According to r2SCAN, an In atom (bonded to 5 O; to 6 O without the defect; 2.52 Å from the defect) at an O vacancy (charge 0; the missing O was bonded to 3 In and 1 Ga; nearest metals In at 2.0 Å, Ga at 2.0 Å, In at 2.2 Å, In at 2.5 Å and Zn at 3.5 Å) in amorphous InGaZnO4 with a low mass density of 4.75 g cm⁻³ (remark: not checked against measurements; a learned potential made the glass; with the core hole its sign may differ) has an In 1s binding energy shift in the initial-state approximation, relative to the In mean in the pristine film of 0.03 eV and an initial-state contribution to the In 1s binding energy shift, referenced to the same atom with no defect present of 0.23 eV.